Compound & System & Method & Remark & Result \\
\hline
H on Se's site in free-standing monolayer 1T-HfSe2 & - & rev-vdW-DF2 & depends on the cell's size; a lower bound, as the guest's own compounds aren't counted; not checked against measurements & neutral-state formation energy, Hf-rich, relative to H$_{2}$ gas for H 0.11 eV; neutral-state formation energy, Se-rich, relative to H$_{2}$ gas for H 2.02 eV \\
one Bi atom on free-standing pristine monolayer 1T-ZrS2 & where it lands & r²SCAN+rVV10 & - & atoms-in-molecules (AIM) charge on Bi 0.75 e; shortest bismuth–sulfur distance 2.56 Å; shortest bismuth–zirconium distance 3.09 Å \\